{"compound": "Ca-Si co-doped wurtzite GaN with 16.7% Ca and 16.7% Si on the cation sites", "system": "fully relaxed, one Ga32Ca8Si8N48 SQS, lowest unconstrained polarization switching pathway found for 48 f.u.", "method": "HSE06 on r²SCAN+rVV10 geometries", "calculated electronic band gap (at the transition state) [eV]": 2.59}
{"compound": "ZrO2", "space_group": "Pca21", "system": "Pd on Zr's site", "method": "HSE", "q_min (lowest stable charge state) [e]": -4}
{"compound": "gaseous Ga2(C7H10NO)2(Me)4 (C7H10NO has SMILES [O-]N=C1CC2CCC1C2)", "system": "from the crystal with space group C2/c, 2 formula units per primitive cell", "method": "rev-vdW-DF2", "total dipole moment [D]": 0.00, "mean Ga-O bond length [Å]": 1.943, "mean Ga-N bond length [Å]": 2.064, "mean Ga-C bond length [Å]": 1.972}
{"compound": "molybdenum (Mo)", "space_group": "Im-3m, No. 229", "system": "O in an interstitial site at the coherent twin boundary with (112) twin plane", "method": "PBEsol on r²SCAN geometries", "remark": "not checked against measurements; the reference site may not be converged; may not be converged with the cell's size", "segregation energy at the lowest-energy site in the fault (negative = bound) [eV]": -1.483}
{"compound": "NH2/NH3-terminated AlN(0001), with NH2 on 3/4 and NH3 on 1/4 of the topmost Al atoms", "system": "reaction N-H* + MoO2Br2 → N-MoO2Br* + HBr, in-plane cell area 1.00 nm², pressure of the gas 10 Pa", "method": "transition-state theory on rev-vdW-DF2//r²SCAN+rVV10", "remark": "this method missed its lab check on sticking probabilities; includes a surface proton's move; the adsorbed by-product has given its proton to another atom; the polar slab has an unscreened field", "log10 of net reaction events per site per second at 150 °C, disregarding competing reactions": -0.9, "log10 of net reaction events per site per second at 250 °C, disregarding competing reactions": -0.8, "log10 of net reaction events per site per second at 350 °C, disregarding competing reactions": -0.8, "log10 of net reaction events per site per second at 450 °C, disregarding competing reactions": -0.9}
{"compound": "rhodium aluminide (RhAl)", "space_group": "Pm-3m, No. 221", "system": "1/2[1-11](110) slip, εzz = +3% (z ∥ plane normal), enthalpy at the corresponding fixed σzz", "method": "r²SCAN", "remark": "not checked against measurements; the energy rises all the way to the end", "unstable SFE with out-of-plane relaxation only [mJ/m²]": 979, "normalised shear displacement at the peak of the γ-line, out-of-plane relaxation only": 1}
{"compound": "short-circuited TiN(001)/KNbO3(001)/TiN(001) heterostructure with KNbO3 in the tetragonal P4mm phase", "system": "17 cation planes thick, ending in NbO2, rock-salt TiN strained to fit the film, abrupt single-domain model, planes counted from the interface that the polarization points away from", "method": "r²SCAN+rVV10", "remark": "not checked against measurements; the electrode is strained by up to 6.0%", "out-of-plane polar cation–anion displacement in cation layer 1 [Å]": 0.24, "out-of-plane polar cation–anion displacement in cation layer 2 [Å]": 0.15, "out-of-plane polar cation–anion displacement in cation layer 3 [Å]": 0.19, "out-of-plane polar cation–anion displacement in cation layer 4 [Å]": 0.12, "out-of-plane polar cation–anion displacement in cation layer 5 [Å]": 0.17, "out-of-plane polar cation–anion displacement in cation layer 6 [Å]": 0.10}
{"compound": "the reaction CHOH* → COH* + H* on Ni/Si-terminated NiSi(010) (axes b < a < c)", "method": "r²SCAN+rVV10//rev-vdW-DF2", "remark": "not checked against measurements", "reaction energy at infinite separation of the adsorbed species [eV]": 0.30}